Simulation summary

Crystal & Case & Theory & Remark & Result \\
\hline
hydroxylated low-cristobalite SiO₂(101) with 4.9 non-geminal silanols per nm² & etch step (*O)3SiF + HF(g) + H2O(g) → (*O)2SiF2 + *OH + H2O(g) (HF breaking the Si-O back bond, with H2O as the proton's relay; biaxially strained by +4%), surface area of 1.76 nm² per cell & ωB97M-V//r2SCAN+rVV10 with a CCSD(T) cluster correction & not checked against measurements & ΔE_co-ads of the two molecules prior to reaction (negative means binding) -1.20 eV; reaction energy from the separated reactants to the separated products -0.27 eV; ΔE from separated reactants to adsorbed products, prior to desorption -0.88 eV; desorption energy (E_des) of the gas-phase product 0.61 eV \\
β-Si₃N₄(0001) (OH: 6.0 nm⁻², NH: 6.0 nm⁻²) & etch step (*N)2(*NH)Si(OH) + H2O(g) + H2O(g) → (*N)2Si(OH)2···*NH2 + H2O(g) (H2O adding across the Si-N back bond (to *NH), with a second H2O as the proton's relay), simulation cell of 1.50 nm² & RPBE//r2SCAN+rVV10 & not checked against measurements; the surface is metastable, as it has a lower form & pre-reaction coadsorption energy of the two molecules (negative values indicate binding) -0.51 eV; reaction energy from separated reactants to separated products 1.62 eV; reaction energy ΔE at the most favourable site found (isolated reactants to isolated products) 1.66 eV; reaction energy before product desorption (relative to isolated reactants) 1.44 eV; desorption energy of the gas-phase product 0.18 eV \\